DFT results

Compound & Space group & Method & Calculated energy gap [eV] \\
\hline
ordered GaP$_{0.8}$Sb$_{0.2}$ & Cm, monoclinic & r2SCAN+SOC & 1.08 \\